La3NOSeS (Cm, #8) was studied in DFT-HSE06 (remark: doubtful: it includes the strain energy of another functional's geometry), where its energy of mixing from La3NOS2 and La3NOSe2 in the C2/m structure equals 5.044 meV/atom.